Calculated properties

At the ωB97X-D3(BJ) level, gaseous triplet CuH(acac)(NH2) (acac: acetylacetonate) (remark: a species has a lower, rearranged form; a species is a high-lying triplet, not what would really form) shows an electric dipole moment of 3.62 D.

According to ωB97M-V without VV10//ωB97X-D3(BJ), gaseous CoCp(CO)(NCMe) (name: (acetonitrile)(carbonyl)(cyclopentadienyl)cobalt) (remark: a ground state's spin is unsure) has an electric dipole moment of 5.98 D.

According to rev-vdW-DF2, gaseous Rh(C10H16)(C5Me5) (C10H16 has SMILES CC1=C(C)C(C)C(C)=C1C) (from the crystal with space group Pbca, 8 formula units per primitive cell) has an electric dipole moment of 0.76 D and a Rh-C bond length (avg.) of 2.190 Å.

According to ωB97X-D3(BJ), gaseous IrH(SiH3)(hfac)(CO)2 (hfac: hexafluoroacetylacetonate) has an electric dipole moment of 1.55 D.